Simulation summary

tetragonal SmSeF [P4/nmm]; r²SCAN; density of states within about 0.2 eV of the Fermi level 0.863 states/eV per atom; spin polarisation near the Fermi level 86.48 %; largest spin moment on one atom 5.049 μB
GaIn3N2Sb2 [Pm]; rev-vdW-DF2; density of states within about 0.2 eV of the Fermi level 0.304 states/eV per atom
tetragonal Zr5Ru4In [P4/mmm], +1.2% uniaxial strain along [100]; mBEEF (remark: doubtful); density of states within about 0.2 eV of the Fermi level 0.312 states/eV per atom
cubic TaPtSi [F-43m]; MS-B86bl; density of states within about 0.2 eV of the Fermi level 1.202 states/eV per atom; mean Fermi velocity 2.681 10⁵ m/s; energy relative to the Pnma structure 418.8 meV/atom